- Mg2ZnO3 [Cmmm]: DFT-PBEsol calculated widest DOS gap near the Fermi level EF 2.132 eV, calculated E_gap (HOMO-LUMO) 2.132 eV
- Ag2GaBS4 [I-4], (100)-oriented surface, 5.5-Å-thick slab: HISS calculated minimum vertical band gap 3.137 eV
- Sr2ZrAlO6 [I4/mmm], N incorporated on the O sublattice, 1/18 substitution: DFT (r2SCAN) mean density of states in a window of roughly ±0.4 eV centred on EF 0.455 states/eV per atom
- Hf3TiBi4 [Pmmn], neutral antisite Bi on the Ti sublattice, calculated in a cell of 32 atoms: OFR2 mean density of states in a window of roughly ±0.4 eV centred on EF 0.679 states/eV per atom
- CuAl7 [P1], neutral missing Cu atom, calculated in a cell of 32 atoms: DFT (r2SCAN) mean outward displacement of first-shell atoms from the defect site -0.002 Å, max. displacement of host atoms 0.069 Å
- MgMoO4 [P4/nbm]: DFT-PBEsol CBM effective mass 1.26 m0
- TaMoN [P4/nmm], Lu incorporated on the Ta sublattice, 1/8 substitution: optB88-vdW mean density of states in a window of roughly ±0.4 eV centred on EF 0.275 states/eV per atom
- LaAg2Al2 [P4/nmm], (100) surface, 11.0 Å film: GAM mean density of states in a window of roughly ±0.2 eV centred on EF 0.777 states/eV per atom